At the RPBE on rescaled rev-vdW-DF2 geometries level, Sb on one top-plane Si site of the Si-terminated hexagonal MoSi₂(10-11) surface (remark: the same calculation in rev-vdW-DF2 missed its lab check on pure metals) shows a substitution energy of Sb for Si (Sb referenced to gas-phase SbH₃ minus 3/2 H₂, Si to solid Si) of -1.65 eV and an impurity segregation energy, E(this site) − E(same site type 4.5 Å deep) of -2.83 eV.